First-principles data

Within DFT (PBEsol), K2Li2ZrTe4 [C222, #21] is found to have a mean electron mass of 0.96 electron masses.

Within DFT (PBEsol), ordered Ba0.25Ca0.75Se [Pm-3m, #221] is found to have a mean electron mass of 0.39 electron masses.

ordered CdS0.2Se0.8 [R3m, #160] was studied in PBEsol+D3(BJ), where its mean electron mass equals 0.06 electron masses.

Within DFT (PBEsol), Mg2Cd2ZnSe5 [Imm2] is found to have a mean electron mass of 0.12 electron masses.

Ba3SeO6 [R-3, #148] was studied in r2SCAN meta-GGA, where its mean electron mass equals 0.61 electron masses.

LiZn2InSe4 [I-42m, #121] was studied in DFT (PBEsol), where its mean electron mass equals 0.14 electron masses.

B5N4Sb [I-4] was studied in GFN1-xTB (tight binding), where its mean electron mass equals 1.87 electron masses.

CaBiS2Br [C2/m, #12] was studied in r2SCAN meta-GGA, where its mean electron mass equals 0.41 electron masses.

Within BEEF-vdW, LaYTl2Te2S2 [P2/m, #10] is found to have a mean electron mass of 1.00 electron masses.

Zn2HfO4 [Imma, #74] was studied in DFT-LDA, where its mean electron mass equals 0.30 electron masses.

Within WC, ordered Mg0.25Zn0.75Se [P-43m, #215] is found to have a mean electron mass of 0.12 electron masses.

zinc silicon nitride [R-3m, #166] (uniaxially strained by +2.4% along [0001]) was studied in PBEsol+D3(BJ), where its mean electron mass equals 0.44 electron masses.

BaBi2S6 [P-31m, #162] was studied in r²SCAN+D3(BJ), where its mean electron mass equals 0.68 electron masses.

Within DFT (PBEsol), Cd4MgSeTe4 [R3m] is found to have a mean electron mass of 0.08 electron masses.

SrPbZnO2ICl [Cm, #8] was studied in DFT (PBEsol), where its mean electron mass equals 0.63 electron masses.

Within MN12-L, CsPdO6I [P312, #149] (remark: doubtful) is found to have a mean electron mass of 2.02 electron masses.